r²SCAN predicts that Sc2NiSi3 (Fmmm, orthorhombic) has a product of resistivity and electron mean free path along the least favourable axis of 19.3 ×10⁻¹⁶ Ω m².
r²SCAN predicts that Sc3Fe2Sn4 (C2/m, monoclinic) has a product of resistivity and electron mean free path along the least favourable axis of 64.2 ×10⁻¹⁶ Ω m².
r²SCAN gives Ti6Ga2As (P-62m, hexagonal) a product of resistivity and electron mean free path along the least favourable axis of 39.1 ×10⁻¹⁶ Ω m².
r²SCAN predicts that ZrTi2Ni9 (R-3m, rhombohedral) has a product of resistivity and electron mean free path along the least favourable axis of 62.4 ×10⁻¹⁶ Ω m².
r²SCAN predicts that SrCuAs2 (I4/mmm) has a product of resistivity and electron mean free path along the least favourable axis of 102 ×10⁻¹⁶ Ω m².
r²SCAN predicts that Ti3W3B4 (Amm2, orthorhombic) has a product of resistivity and electron mean free path along the least favourable axis of 25.0 ×10⁻¹⁶ Ω m².
r²SCAN+rVV10 predicts that PdAsTe4 (P2/m, monoclinic) has a product of resistivity and electron mean free path along the least favourable axis of 25.4 ×10⁻¹⁶ Ω m².
r²SCAN gives La3Pt8Au (R3m, rhombohedral) a product of resistivity and electron mean free path along the least favourable axis of 20.1 ×10⁻¹⁶ Ω m².
r²SCAN gives ordered Hf0.25Zr0.75Co2 (R3m, rhombohedral) a product of resistivity and electron mean free path along the least favourable axis of 18.3 ×10⁻¹⁶ Ω m² and a spin polarization P of the electric current of 47 %.
r²SCAN gives IrPtGe4 (I41/amd, tetragonal) a product of resistivity and electron mean free path along the least favourable axis of 20.6 ×10⁻¹⁶ Ω m².
r²SCAN predicts that Er2Mo3Si4 (P21/c) has a product of resistivity and electron mean free path along the least favourable axis of 65.5 ×10⁻¹⁶ Ω m².
r²SCAN+rVV10 predicts that Ba2ScAg3Bi4 (P-4m2, tetragonal) has a product of resistivity and electron mean free path along the least favourable axis of 145 ×10⁻¹⁶ Ω m² and a spin polarization P of the electric current of -18 %.